Computed values

We ran r2SCAN-D4//ωB97X-D3(BJ) on the gas-phase dissociative ionization e⁻ + In(OMe)3 → In(OMe)2 + OCH3⁺ (rearranged) + 2 e⁻ (remark: not checked against measurements) and found that its thermochemical threshold energy at 0 K is 9.94 eV.